First-principles data

At the vdW-DF3-opt2 level, Y2NI2F (space group Pccm) shows a V/N of 24 Å³ per atom.